{"formula": "Ru10CuRh5Pt4", "sg": "Pm", "case": "dopants on nearby sites", "xc": "HSE", "density of states within about 0.4 eV of the Fermi level [states/eV per atom]": 0.872}
{"formula": "Pt3Al", "sg": "Pm-3m", "case": "Mn-for-Pt substitution (Mn_Pt), 1 of 24 replaced", "xc": "PBEsol+SOC", "density of states within about 0.4 eV of the Fermi level [states/eV per atom]": 0.537, "net spin moment of the cell [μB]": 4.005, "largest spin moment on one atom [μB]": 3.482, "largest orbital moment on one atom, in size [μB]": 0.062}
{"formula": "Ta5Al3", "sg": "Fmmm", "case": "neutral B interstitial, 32-atom cell", "xc": "HSE03+SOC", "density of states within about 0.4 eV of the Fermi level [states/eV per atom]": 0.412}
{"formula": "MgZr2In", "sg": "P4/mmm", "case": "Pb-for-Mg substitution (Pb_Mg), 1 of 8 replaced", "xc": "GGA-PBEsol", "density of states within about 0.4 eV of the Fermi level [states/eV per atom]": 0.806}
{"formula": "NbFe2Pd", "sg": "P4/mmm", "case": "neutral Fe on the Nb site (Fe_Nb), calculated in a cell of 32 atoms", "xc": "r²SCAN", "density of states within about 0.4 eV of the Fermi level [states/eV per atom]": 0.646, "spin polarisation near the Fermi level [%]": -69.66, "net spin moment of the cell [μB]": 29.94, "largest spin moment on one atom [μB]": 3.148}
{"formula": "Hf4AlP", "sg": "P4/mcc", "xc": "HISS", "density of states within about 0.4 eV of the Fermi level [states/eV per atom]": 0.375}
{"formula": "Ta5Rh", "sg": "Cmmm", "case": "neutral Ta vacancy (V_Ta) (next to 4 Rh and 4 Ta), calculated in a cell of 36 atoms", "xc": "GGA-PBEsol", "density of states within about 0.4 eV of the Fermi level [states/eV per atom]": 0.857}
{"formula": "SrAu2Al", "sg": "Cmcm", "xc": "DFT-LDA", "density of states within about 0.4 eV of the Fermi level [states/eV per atom]": 0.448}
{"formula": "La2Pt4CuSi3", "sg": "C222", "xc": "r²SCAN", "density of states within about 0.4 eV of the Fermi level [states/eV per atom]": 0.479}
{"formula": "La3S4", "sg": "I-43d", "case": "C-for-S substitution (C_S), 1 of 16 replaced", "xc": "HISS", "remark": "doubtful: the average over energy may be far from the value at the Fermi level itself, and can even change the other way", "density of states within about 0.4 eV of the Fermi level [states/eV per atom]": 0.429}
{"formula": "6R-tantalum diselenide", "sg": "R3m", "case": "Cd-for-Ta substitution (Cd_Ta) (site 1 of 2), 1 of 8 replaced", "xc": "HISS", "remark": "doubtful: the cells may differ in a second way, such as a distortion that only some of them made, so their differences needn't come from the stated change", "density of states within about 0.4 eV of the Fermi level [states/eV per atom]": 0.328}
{"formula": "TiNiAl5", "sg": "Cm", "xc": "r²SCAN", "density of states within about 0.4 eV of the Fermi level [states/eV per atom]": 0.484}
{"formula": "Ti2FePt", "sg": "P4/mmm", "xc": "r2SCAN+SOC", "density of states within about 0.4 eV of the Fermi level [states/eV per atom]": 0.821}
{"formula": "ZrS (zirconium monosulfide)", "sg": "P4/nmm", "xc": "OFR2", "density of states within about 0.4 eV of the Fermi level [states/eV per atom]": 0.605}
{"formula": "Mg3La4Ag", "sg": "P4/mmm", "case": "neutral La vacancy (8-fold site), 32-atom cell", "xc": "DFT-LDA", "density of states within about 0.4 eV of the Fermi level [states/eV per atom]": 1.077}
{"formula": "Zr5Sc3Fe2Co6", "sg": "C2", "xc": "r²SCAN", "density of states within about 0.4 eV of the Fermi level [states/eV per atom]": 0.523, "spin polarisation near the Fermi level [%]": 16.48, "largest spin moment on one atom [μB]": 1.279, "energy of mixing from Sc4FeCo3 and Zr4FeCo3 in the I4/mmm structure [meV/atom]": -47.00}
{"formula": "Pt5SSe4Te5", "sg": "P3m1", "xc": "optB88-vdW", "density of states within about 0.4 eV of the Fermi level [states/eV per atom]": 0.385}
{"formula": "La3GaB", "sg": "C2/m", "xc": "GGA-PBEsol", "density of states within about 0.4 eV of the Fermi level [states/eV per atom]": 0.840}
{"formula": "ScMnPt2", "sg": "P4/mmm", "case": "Fe substituting for Mn, 1 in 8", "xc": "GGA-PBEsol", "density of states within about 0.4 eV of the Fermi level [states/eV per atom]": 0.507, "spin polarisation near the Fermi level [%]": -72.96, "net spin moment of the cell [μB]": 29.96, "largest spin moment on one atom [μB]": 3.738}
{"formula": "MgY2Ni", "sg": "P4/mmm", "case": "Al substituting for Ni, 25% Al", "xc": "r2SCAN+rVV10", "density of states within about 0.4 eV of the Fermi level [states/eV per atom]": 0.713}
{"formula": "VMo2CrN4", "sg": "P-6m2", "case": "Nb substituting for Mo, 1 in 8", "xc": "HSE", "density of states within about 0.4 eV of the Fermi level [states/eV per atom]": 0.335}
{"formula": "La2AuGa7", "sg": "P-4m2", "case": "neutral interstitial C atom (C_i), calculated in a cell of 30 atoms", "xc": "r2SCAN+D4", "density of states within about 0.4 eV of the Fermi level [states/eV per atom]": 0.281}
{"formula": "Nb5Si3 (pentaniobium trisilicide)", "sg": "Fmmm", "case": "Ga-for-Si substitution (Ga_Si) (9-fold site), 1 of 12 replaced", "xc": "r2SCAN+SOC", "density of states within about 0.4 eV of the Fermi level [states/eV per atom]": 0.362}
{"formula": "Nb5TiC6", "sg": "C2/m", "xc": "GGA-PBEsol", "density of states within about 0.4 eV of the Fermi level [states/eV per atom]": 0.335}